First-principles data

We ran OFR2 on MnFe5Sn2 (Amm2, orthorhombic) (remark: doubtful: it includes the strain energy of another functional's geometry) and found that its alloy formation enthalpy from the P63/mmc parent compounds Mn3Sn and Fe3Sn is -5.005 meV/atom.